Computed values

compound & space group & case & functional & remark & log10 of the equilibrium concentration of dissolved Ar in atoms per host atom at 100 °C & log10 of the equilibrium concentration of dissolved Ar in atoms per host atom at 400 °C & log10 of the equilibrium concentration of dissolved Ar in atoms per host atom at 800 °C \\
\hline
TiN & Fm$\bar{3}$m & $\mathrm{Ar_{i}}$, Ar takes a site of N and pushes that atom out, under 1 bar of Ar, if no compound forms & r2SCAN & not checked against measurements; the small cell strains the interstitial, raising its energy & -206.0 & -116.9 & -75.5 \\